{"formula": "w-Zn0.67Mg0.33O(0001) capacitor (Cu(111) electrodes, shorted, V = 0)", "case": "8-cation-layer monodomain film, zigzag-chain ordering of the minority cation, abrupt interfaces, face-centered cubic copper strained to match", "xc": "r²SCAN+rVV10", "remark": "not checked against measurements", "mid-film strain along the film normal, referenced to bulk with identical in-plane lattice constants [%]": 0.2, "average out-of-plane polar displacement of cations relative to anions in the bulk [angstrom]": 0.61}
{"formula": "VN(001)/P4mm-KNbO3(001)/VN(001) capacitor under short-circuit boundary conditions", "case": "16 cation planes thick, ending in NbO2 below and KO above, rock-salt VN strained to fit the film, started as one domain, polarized away from the top interface", "xc": "r²SCAN+rVV10", "remark": "not checked against measurements", "mid-film strain along the film normal, referenced to bulk with identical in-plane lattice constants [%]": 0.0, "average out-of-plane polar displacement of cations relative to anions in the bulk [angstrom]": 0.14}